Simulation summary

- Ge(110), with one H on each top Ge atom, after adsorbing 1.5 H per nm², removal of one surface atom as GeH4(g), 1.36 nm² cell: HSE06//r2SCAN+rVV10 (remark: not checked against measurements; a rebuilt layer, which a real surface needn't reach; an upper bound) lowest removal energy found among the sites, with any ligands supplied by the surface 2.00 eV
- initially bare GaAs(110), after adsorbing 5.9 Br per nm², removal of one surface atom as AsBr3(g), 1.35 nm² cell: rev-vdW-DF2//r2SCAN+rVV10 (remark: not checked against measurements; a rebuilt layer, which a real surface needn't reach; an upper bound) lowest removal energy found among the sites, with any ligands supplied by the surface 3.47 eV
- pristine rutile GeO2(110) after adsorption of 8.4 HCl/nm², removal of one surface atom as GeCl4(g), lateral cell area of 1.07 nm²: rev-vdW-DF2//r2SCAN+rVV10 (remark: not checked against measurements; an upper bound; sensitive to the slab's thickness) lowest removal energy found among the sites, with any ligands supplied by the surface 0.62 eV
- hydroxylated monoclinic ZrO2 (001) surface with 7.5 bridging OH/nm², after uptake of 0.9 HCl/nm², removal of one surface atom as H2O(g), lateral cell area of 1.07 nm²: RPBE//r2SCAN+rVV10 (remark: not checked against measurements; an upper bound) lowest removal energy found among the sites, with any ligands supplied by the surface 0.76 eV
- rearranged bare C54-TiSi2(001) carrying 7.7 adsorbed N per nm², removal of one surface atom as Ti(g), lateral cell area of 1.57 nm²: rev-vdW-DF2//r2SCAN+rVV10 (remark: not checked against measurements; a rebuilt layer, which a real surface needn't reach; an upper bound) lowest removal energy found among the sites, with any ligands supplied by the surface 6.87 eV
- hydroxylated α-Al2O3(1-102), with 4.1 terminal OH and 4.1 bridging OH per nm², after adsorbing 0.8 HCl per nm², removal of one surface atom as H2O(g), 1.22 nm² cell: r2SCAN+rVV10 (remark: not checked against measurements; an upper bound; the starting surface has a lower form) lowest removal energy found among the sites, with any ligands supplied by the surface 1.83 eV
- initially bare diamond(100), with symmetric dimers (2×1), after adsorbing 2.0 Cl per nm², removal of one surface atom as CCl2(g), 1.01 nm² cell: rev-vdW-DF2//r2SCAN+rVV10 (remark: not checked against measurements; an upper bound; its electronic state is in doubt; r2SCAN+rVV10's magnetism here may be an artefact) lowest removal energy found among the sites, with any ligands supplied by the surface 9.27 eV
- Ru(10-10) + 8.7 I/nm² (adsorbed on the bare surface), removal of one surface atom as RuI4(g), lateral cell area of 0.92 nm²: rev-vdW-DF2//r2SCAN+rVV10 (remark: not checked against measurements; an upper bound; its electronic state is in doubt; r2SCAN+rVV10's magnetism here may be an artefact) lowest removal energy found among the sites, with any ligands supplied by the surface 7.29 eV
- F-substituted H/4H-SiC(000-1) (one H atop each outermost C, 6.1 H per nm² replaced), removal of one surface atom as CF4(g), lateral cell area of 0.98 nm²: rev-vdW-DF2//r2SCAN+rVV10 (remark: not checked against measurements; a rebuilt layer, which a real surface needn't reach; an upper bound; on the hexagonally stacked one of this polytype's two terraces) lowest removal energy found among the sites, with any ligands supplied by the surface 13.85 eV
- SrO-terminated (001) surface of tetragonal SrTiO3, bare before adsorbing 5.0 HF per nm², removal of one surface atom as SrF2(g), lateral cell area of 1.21 nm²: r2SCAN+rVV10 (remark: not checked against measurements; a rebuilt layer, which a real surface needn't reach; an upper bound) lowest removal energy found among the sites, with any ligands supplied by the surface 4.39 eV
- (2×1) Si(100) with Br on every dimer atom, one each, after 0.8 nm⁻² of the Br is displaced by F, removal of one surface atom as SiF(g), lateral cell area of 1.18 nm²: r2SCAN+rVV10 (remark: not checked against measurements; an upper bound) lowest removal energy found among the sites, with any ligands supplied by the surface 6.19 eV
- rearranged form of amorphous Ta2O5 with OH, after adsorbing 4.7 HCl per nm², removal of one surface atom as H2O(g), 1.27 nm² cell: HSE06//r2SCAN+rVV10 (remark: not checked against measurements; a rebuilt layer, which a real surface needn't reach; an upper bound; one patch of a glass that a learned potential made; the starting surface has a lower form) lowest removal energy found among the sites, with any ligands supplied by the surface 0.58 eV
- Ag(111) + 13.9 H/nm² (adsorbed on the bare surface), removal of one surface atom as Ag(g), lateral cell area of 0.86 nm²: r2SCAN+rVV10 (remark: not checked against measurements; an upper bound) lowest removal energy found among the sites, with any ligands supplied by the surface 3.57 eV
- W(100) + 20.0 F/nm² (adsorbed on the bare surface), removal of one surface atom as WF4(g), lateral cell area of 0.80 nm²: r2SCAN+rVV10 (remark: not checked against measurements; a rebuilt layer, which a real surface needn't reach; an upper bound; r2SCAN+rVV10's magnetism here may be an artefact) lowest removal energy found among the sites, with any ligands supplied by the surface 2.71 eV
- initially bare cubic TaN(100) with 5.2 N per nm² removed and 3 Cl put in place of each, removal of one surface atom as Ta(g), lateral cell area of 0.77 nm²: rev-vdW-DF2//r2SCAN+rVV10 (remark: not checked against measurements; a rebuilt layer, which a real surface needn't reach; an upper bound; r2SCAN+rVV10's magnetism here may be an artefact; the slab may be too thin; the starting surface has a lower form) lowest removal energy found among the sites, with any ligands supplied by the surface 9.66 eV
- initially pristine wurtzite-phase ZnO (10-10) after 1 O → 2 Br exchange at 3.0 O per nm², removal of one surface atom as ZnBr2(g), lateral cell area of 1.34 nm²: RPBE//r2SCAN+rVV10 (remark: not checked against measurements; a rebuilt layer, which a real surface needn't reach; an upper bound) lowest removal energy found among the sites, with any ligands supplied by the surface 0.92 eV
- originally bare NbN(100) in which 7.7 N per nm² were replaced by 3 F apiece, removal of one surface atom as NbF5(g), lateral cell area of 0.78 nm²: r2SCAN+rVV10 (remark: not checked against measurements; a rebuilt layer, which a real surface needn't reach; an upper bound; r2SCAN+rVV10's magnetism here may be an artefact; the slab may be too thin) lowest removal energy found among the sites, with any ligands supplied by the surface 5.77 eV